| formula | space group | functional | remark | result |
|---|---|---|---|---|
| LiSrZnF6 | P312, trigonal | r2SCAN | - | lowest Γ-point phonon frequency excluding acoustic modes (imaginary reported as negative) 78.25 1/cm |
| VSn2I6 | C2/m | LDA | doubtful: it includes the strain energy of another functional's geometry | heat of formation -0.75 eV per atom |
| V5Zn | Cmmm, orthorhombic | r2SCAN | - | crystal density 6.652 g/cm^3; mean NN distance 2.496 angstrom; a 4.322 angstrom; b lattice parameter 12.12 angstrom; c 3.050 angstrom; average distance from the Zn site to its 14 nearest neighbors 2.782 angstrom |
| ordered CoAlSn0.5Si0.5 | Imma, orthorhombic | MACE-MPA-0 (machine-learned potential) | - | bulk modulus 126 GPa |